{"formula": "WSiC₂", "sg": "I4̄2d", "xc": "r2SCAN+SOC", "DOS near EF (about ±0.4 eV) [states/eV per atom]": 0.533}
{"formula": "In₂NAs", "sg": "P4̄m2", "xc": "LDA", "DOS near EF (about ±0.4 eV) [states/eV per atom]": 0.209}
{"formula": "2H-CuScO2", "sg": "P63/mmc", "xc": "PW91", "remark": "doubtful", "directionally averaged hole effective mass (harmonic mean) [m_0]": 1.960}
{"formula": "platinum diselenide (PtSe₂)", "case": "two-dimensional (2D) nanosheet, two layers, parallel, Se over a deeper Se", "xc": "r²SCAN", "theoretical direct gap Eg,dir [eV]": 0.939}
{"formula": "In₂CuAgSe₂S₂", "sg": "C2", "case": "1 + 1 superlattice", "xc": "revTPSS", "remark": "doubtful: it includes the strain energy of another functional's geometry", "formation energy from the elements [eV atom⁻¹]": -0.34}
{"formula": "calcium chloride (CaCl₂)", "case": "two-dimensional (2D) nanosheet, two layers, parallel, Cl over Cl", "xc": "HSE06@PBE", "theoretical direct gap Eg,dir [eV]": 7.352}
{"formula": "IrPd", "sg": "P6̄m2", "case": "1 + 1 superlattice", "xc": "GGA-PBE", "bulk modulus [GPa]": 254}
{"formula": "Zn₄TeSeS₂", "sg": "P4̄m2", "case": "1 + 1 superlattice", "xc": "PET-OMAD-S+D3(BJ) (machine-learned potential)", "Voigt–Reuss–Hill shear modulus [GPa]": 29.08, "Young's modulus E in the Hill approximation [GPa]": 76.64, "elastic constant C11 [GPa]": 121.1, "elastic constant C12 [GPa]": 33.29, "elastic constant C13 [GPa]": 57.48, "elastic constant C33 [GPa]": 91.58}
{"formula": "Li₂Rb₂SeS", "sg": "P4mm", "case": "1 + 1 superlattice", "xc": "WC", "theoretical Eg [eV]": 2.48}
{"formula": "germanium carbide (GeC)", "case": "two-dimensional (2D) nanosheet, two layers, parallel, C over C", "xc": "HSE06", "theoretical direct gap Eg,dir [eV]": 2.131}
{"formula": "TiVNbHfSi₈", "sg": "Amm2", "case": "2 + 2 superlattice", "xc": "LDA", "DOS near EF (about ±0.4 eV) [states/eV per atom]": 0.462}
{"formula": "Ru₂Cu₂NbTaTi₂", "sg": "Pmmm", "case": "1 + 1 superlattice", "xc": "GGA-PBEsol", "formation energy from the elements [eV atom⁻¹]": -0.20}
{"formula": "Al₂GaTiSb₂As₂", "sg": "P4̄m2", "case": "2 + 2 superlattice", "xc": "GGA-PBE", "cell volume per atom [Å³/atom]": 27.1}
{"formula": "titanium diselenide (TiSe₂)", "case": "two-dimensional (2D) nanosheet, two layers, turned 180°, Se over a deeper Se", "xc": "r2SCAN+D3(BJ)", "DOS near EF (about ±0.2 eV) [states/eV per atom]": 0.260, "binding energy per unit area between the two layers [J/m²]": 0.373}
{"formula": "Sb₂Se₂Te", "case": "two-dimensional (2D) nanosheet", "xc": "PBE+D3(BJ)", "unit-cell parameter a [angstrom]": 4.084, "average distance from each atom to its closest neighbor [angstrom]": 2.904, "separation of the outermost nuclei along the surface normal [angstrom]": 6.984}
{"formula": "tungsten disulfide (WS₂)", "case": "two-dimensional (2D) nanosheet, two layers, turned 180°, S over a hollow", "xc": "PBE+D3(BJ)", "binding energy per unit area between the two layers [J/m²]": 0.487}